First-principles data

crystal  space group  case  method  remark  result
α-aluminium oxide  -  Ga_Al–La_Al complex, charge -1, spin 1/2, about C1 symmetry, nucleus: O with 3 Al at 1.82 to 1.94 Å, 1 Ga at 2.13 Å and 1 La at 2.80 Å, 2.13 Å from the atom with the most spin  DD-PBE0 on HSE06 geometries  this charge is never the stable one  a_iso(¹⁷O) -185 MHz; electron–nuclear dipolar coupling constant T for ¹⁷O (A∥ = A_iso + 2T) -17.7 MHz; ¹⁷O CQ 2.46 MHz; net spin within the atom's Voronoi cell 0.123 electrons
HfO2  Pca21  Al on Hf's site next to Si on Hf's site, charge 0, spin 1/2, about C1 symmetry, nucleus: O with 1 Si at 1.66 Å and 2 Hf at 2.19 to 2.34 Å, 2.57 Å from the atom with the most spin  DD-PBE0 on HSE06 geometries  a lower, rearranged state exists; the electron may be partly the host's own  a_iso(¹⁷O) -15.1 MHz; electron–nuclear dipolar coupling constant T for ¹⁷O (A∥ = A_iso + 2T) -11.0 MHz; ¹⁷O CQ -4.42 MHz; net spin within the atom's Voronoi cell 0.061 electrons
HZO (HfZrO4)  Pc  Ga_Hf–W_Hf complex, polar orthorhombic phase, Hf and Zr in alternate (001) planes, charge -2, spin 3/2, about C1 symmetry, nucleus: O with 1 Ga at 1.93 Å, 1 W at 2.10 Å and 1 Zr at 2.13 Å, 2.1 Å from the atom with the most spin  DD-PBE0 on HSE06 geometries  -  a_iso(¹⁷O) -0.09 MHz; electron–nuclear dipolar coupling constant T for ¹⁷O (A∥ = A_iso + 2T) 2.09 MHz; ¹⁷O CQ 4.01 MHz; net spin within the atom's Voronoi cell 0.104 electrons
monoclinic gallia  -  Ca_Ga–V_O complex, charge +3, spin 1, on the Ga site with 4 O at a mean 1.84 Å and the O site with 3 Ga at a mean 1.91 Å, about C1 symmetry, nucleus: O with 3 Ga at 1.85 to 1.98 Å, 2.59 Å from the atom with the most spin  DD-PBE0 on HSE06 geometries  -  a_iso(¹⁷O) -12.0 MHz; electron–nuclear dipolar coupling constant T for ¹⁷O (A∥ = A_iso + 2T) -8.79 MHz; ¹⁷O CQ 3.95 MHz; net spin within the atom's Voronoi cell 0.098 electrons
rutile titania  P4_2/mnm  vanadium on the titanium site, charge -1, spin 1, about D2h symmetry, nucleus: O with 2 Ti at 1.91 to 1.93 Å and 1 V at 2.00 Å, 2.0 Å from the atom with the most spin, mean of 2 alike  DFT-HSE06  -  a_iso(¹⁷O) 3.10 MHz; electron–nuclear dipolar coupling constant T for ¹⁷O (A∥ = A_iso + 2T) 1.02 MHz; ¹⁷O CQ -1.53 MHz; nuclear quadrupole coupling asymmetry η 0.71; net spin within the atom's Voronoi cell 0.005 electrons; s-orbital spin population in the atom's PAW sphere -0.001 electrons
monoclinic ZrO2  P21/c  Ga on Zr's site next to Ti on Zr's site, charge 0, spin 1/2, about C1 symmetry, nucleus: O with 1 Ga at 1.99 Å and 3 Zr at 2.22 to 2.40 Å, 2.59 Å from the atom with the most spin  r2SCAN on HSE06 geometries  a lower, rearranged state exists; in a test radical the isotropic part was over 25% off the all-electron value  a_iso(¹⁷O) -11.4 MHz; electron–nuclear dipolar coupling constant T for ¹⁷O (A∥ = A_iso + 2T) -10.3 MHz
alpha-quartz silicon dioxide  -  Tc_Si, charge +1, spin 1, about C2 symmetry, nucleus: O with 2 Si at 1.60 to 1.62 Å, 3.98 Å from the atom with the most spin, mean of 2 alike  PBEsol on HSE06 geometries  -  a_iso(¹⁷O) -0.45 MHz; electron–nuclear dipolar coupling constant T for ¹⁷O (A∥ = A_iso + 2T) -0.50 MHz; ¹⁷O CQ -5.12 MHz; net spin within the atom's Voronoi cell 0.005 electrons
MgO  Fm-3m  Re on Mg's site, charge +1, spin 1, about D4h symmetry, nucleus: O with 1 Re at 2.06 Å and 5 Mg at 2.14 to 2.17 Å, 2.06 Å from the atom with the most spin, mean of 2 alike  r2SCAN on HSE06 geometries  in a test radical the isotropic part was over 25% off the all-electron value  a_iso(¹⁷O) -8.80 MHz; electron–nuclear dipolar coupling constant T for ¹⁷O (A∥ = A_iso + 2T) 4.56 MHz
tetragonal germanium oxide  -  Ag_Ge, charge -1, spin 1, about D2h symmetry, nucleus: O with 3 Ge at 1.86 to 1.90 Å, 4.38 Å from the atom with the most spin, mean of 2 alike  r2SCAN on HSE06 geometries  in a test radical the isotropic part was over 25% off the all-electron value  a_iso(¹⁷O) -8.65 MHz; electron–nuclear dipolar coupling constant T for ¹⁷O (A∥ = A_iso + 2T) -1.54 MHz